Computed values

## Ge1 Se2 Sn1 in Cmc21
rev-vdW-DF2 results
remark: doubtful: the gap is so narrow that the bands may be inverted
hole effective mass (harmonic mean over directions): 0.296 m_e

## Bi2InSbSe6, sheet
HSE06@PBE results
calculated electronic band gap: 1.19 eV

## rocksalt neodymium monotelluride
PBE+U results
mean density of states in a window of roughly ±0.2 eV centred on EF: 1.023 states/eV per atom
average Fermi velocity: 4.120 10⁵ m/s
spin polarization near EF: 57.65 %
maximum atom-resolved spin moment: 3.148 μB
experiment: ordered moment = 1.1 μB (cubic, for Nd, 4.2 K)

## Cd3 S1 Se1 Te1 in P3m1
LDA (VWN) results
mean density of states in a window of roughly ±0.2 eV centred on EF: 0.241 states/eV per atom